Simulation summary

As<sub>3</sub>Cd<sub>4</sub>Rb [R-3m], substitutional carbon impurity at the arsenic site (4-fold site), 16.7% C | PBE (remark: doubtful) | density of states within about 0.4 eV of the Fermi level: 0.212 states/eV per atom
ZrN (zirconium nitride) [P6<sub>3</sub>/mmc] | r2SCAN | density of states within about 0.4 eV of the Fermi level: 0.266 states/eV per atom
TiH (titanium monohydride) [Fm-3m], substitutional iron impurity at the titanium site, 1 in 16 | LDA | density of states within about 0.4 eV of the Fermi level: 0.841 states/eV per atom | spin polarisation near the Fermi level: -4.67 % | net spin moment of the cell: 0.890 μB | largest spin moment on one atom: 1.889 μB
Al<sub>4</sub>CoCu<sub>2</sub>Pt [Pmm2] | r²SCAN+rVV10 | density of states within about 0.4 eV of the Fermi level: 0.312 states/eV per atom
CGeSi<sub>2</sub> [P3m1], substitutional tin impurity at the germanium site, 1 in 9 | r2SCAN | density of states within about 0.4 eV of the Fermi level: 0.199 states/eV per atom
Al<sub>5</sub>Rh<sub>2</sub> [P6<sub>3</sub>/mmc] | PBE | density of states within about 0.4 eV of the Fermi level: 0.172 states/eV per atom
Ge<sub>2</sub>MoSi<sub>2</sub>W [Cmmm] | r2SCAN | density of states within about 0.4 eV of the Fermi level: 0.148 states/eV per atom
WVS3Se [P3m1], As substituting for Se, 1 in 4 | PBE+D3(BJ) | density of states within about 0.4 eV of the Fermi level: 0.482 states/eV per atom | spin polarisation near the Fermi level: -19.12 % | net spin moment of the cell: 2.658 μB | largest spin moment on one atom: 0.586 μB
C<sub>2</sub>HfTa [Cm], substitutional nitrogen impurity at the carbon site (site 1 of 6), 8.33% N | PBE | density of states within about 0.4 eV of the Fermi level: 0.268 states/eV per atom
CNNb<sub>2</sub> [Pm] | PBEsol | density of states within about 0.4 eV of the Fermi level: 0.419 states/eV per atom
ordered Hf<sub>0.25</sub>Zr<sub>0.75</sub>N [C2/m], neutral vacant hafnium site, 32-atom cell | r2SCAN | density of states within about 0.4 eV of the Fermi level: 0.260 states/eV per atom
Ge<sub>4</sub>Pb<sub>3</sub>Si [P-43m] | PBE | density of states within about 0.4 eV of the Fermi level: 0.180 states/eV per atom | highest zone-centre vibration of the computed cell: 308.0 cm⁻¹ | energy of mixing from SiGe and PbGe in the F-43m structure: 47.68 meV/atom
AsCoCuGa [Pmn2<sub>1</sub>] | PBE | density of states within about 0.4 eV of the Fermi level: 0.449 states/eV per atom
In3Sn [I4/mmm] | PBEsol (remark: doubtful) | density of states within about 0.4 eV of the Fermi level: 0.448 states/eV per atom
AsCu<sub>3</sub>Se<sub>4</sub> [Fmm2] | PBE | density of states within about 0.4 eV of the Fermi level: 0.509 states/eV per atom
AlZn [R-3m], neutral antisite aluminum on the zinc sublattice, 50-atom cell | PBE (remark: doubtful: the k-mesh, or the interpolation on it, may be too coarse) | density of states within about 0.4 eV of the Fermi level: 0.318 states/eV per atom
CsHg2 [Fd-3m], neutral Cs vacancy, 24-atom cell | revTPSS (remark: doubtful) | density of states within about 0.4 eV of the Fermi level: 0.630 states/eV per atom
ZrWGa6 [C2/m], Ge substituting for Ga (next to 8 Ga, 3 W and 1 Zr), 16.7% Ge | r2SCAN | density of states within about 0.4 eV of the Fermi level: 0.404 states/eV per atom
CdLiPt<sub>3</sub>Zn<sub>3</sub> [P-4m2], neutral vacant zinc site (next to 4 Cd, 4 Pt and 4 Zn), 32-atom cell | r²SCAN+SOC | density of states within about 0.4 eV of the Fermi level: 0.327 states/eV per atom
RuIr3O8 [Cmmm], neutral O vacancy (site 2 of 3), 24-atom cell | PBEsol | density of states within about 0.4 eV of the Fermi level: 0.493 states/eV per atom
β′-CuZn | rSCAN | density of states within about 0.4 eV of the Fermi level: 0.233 states/eV per atom
NiSi (nickel monosilicide) [Pmmn], substitutional gold impurity at the nickel site, 1 in 16 | LDA | density of states within about 0.4 eV of the Fermi level: 0.338 states/eV per atom
ZrTa2C3 [Pmmn] | r2SCAN | density of states within about 0.4 eV of the Fermi level: 0.276 states/eV per atom
AgAl<sub>3</sub> [Cmmm] | PBEsol | density of states within about 0.4 eV of the Fermi level: 0.360 states/eV per atom
B<sub>4</sub>ScY [Pmmm] | r2SCAN | density of states within about 0.4 eV of the Fermi level: 0.288 states/eV per atom | energy of mixing from ScB2 and YB2 in the P6/mmm structure: 28.35 meV/atom
MnP-type platinum silicide, substitutional silver impurity at the platinum site, 25% Ag | PBE | density of states within about 0.4 eV of the Fermi level: 0.320 states/eV per atom
SnWO<sub>4</sub> (tin tungstate) [I4<sub>1</sub>md], neutral vacant tungsten site, 24-atom cell | PBEsol | density of states within about 0.4 eV of the Fermi level: 0.170 states/eV per atom
HfSeTe, As substituting for Te in a sheet, 8.33% As | PBEsol | density of states within about 0.4 eV of the Fermi level: 0.194 states/eV per atom
N<sub>3</sub>VW<sub>2</sub> [P-6m2] | PBEsol | density of states within about 0.4 eV of the Fermi level: 0.469 states/eV per atom
ordered Si<sub>0.125</sub>Ge<sub>0.875</sub> [Cm] | PBEsol | density of states within about 0.4 eV of the Fermi level: 0.069 states/eV per atom
ScNbS2Se2 [P3m1], Bi substituting for Se (next to 3 Nb), 1 in 8 | PBE | density of states within about 0.4 eV of the Fermi level: 0.476 states/eV per atom
Al<sub>4</sub>CuRh [I422] | PBEsol | density of states within about 0.4 eV of the Fermi level: 0.416 states/eV per atom